| compound | case | functional | remark | result |
|---|---|---|---|---|
| low-density amorphous structure of InGaZnO4 at 4.75 grams per cubic centimetre | O atom (neighbours Zn at 1.97 Å (which has 5 O), Zn at 2.02 Å (4 O), In at 2.15 Å (5 O), In at 2.23 Å (6 O)), melt-quench model no. 2, without defects, 1 eV smearing, energy calibration from the experimental ZnO peak position | r²SCAN with half a core hole | such values missed their lab check; a learned potential made the glass | O K-edge absorption onset at a cross section of 0.25 Mb 531.31 eV; center of gravity of the O K-edge absorption from 528 to 548 eV 538.69 eV; photon energy of the 1st of 3 absorption maxima at the oxygen K edge 534.1 eV; energy position of oxygen K-edge XANES peak 2 of 3 537.9 eV; energy of the 3rd of 3 peaks in the O K-edge XAS spectrum 540.4 eV |
| amorphous In-Ga-Zn-O (In:Ga:Zn = 1:3:2) | O atom (neighbours Ga at 1.87 Å (which has 4 O), Ga at 1.88 Å (4 O), Ga at 2.04 Å (5 O)), melt-quench model no. 2, without defects, 1 eV smearing, energy calibration from the experimental ZnO peak position | r²SCAN with half a core hole | such values missed their lab check; a learned potential made the glass | O K-edge absorption onset at a cross section of 0.25 Mb 533.06 eV; center of gravity of the O K-edge absorption from 528 to 548 eV 538.88 eV; photon energy of the 1st of 2 absorption maxima at the oxygen K edge 535.4 eV; energy position of oxygen K-edge XANES peak 2 of 2 543.0 eV |
| amorphous In-Ga-Zn-O (In:Ga:Zn = 4:1:1) | O atom (neighbours Ga at 1.97 Å (which has 5 O), Zn at 2.12 Å (5 O), In at 2.19 Å (5 O), In at 2.23 Å (6 O)), melt-quench model no. 4, without defects, 1 eV smearing, energy calibration from the experimental ZnO peak position | r²SCAN with half a core hole | such values missed their lab check; a learned potential made the glass | O K-edge absorption onset at a cross section of 0.25 Mb 531.43 eV; center of gravity of the O K-edge absorption from 528 to 548 eV 538.68 eV; photon energy of the 1st of 4 absorption maxima at the oxygen K edge 532.7 eV; energy position of oxygen K-edge XANES peak 2 of 4 535.6 eV; energy of the 3rd of 4 peaks in the O K-edge XAS spectrum 538.6 eV; 4th peak energy in O K-XANES (of 4 peaks) 544.4 eV |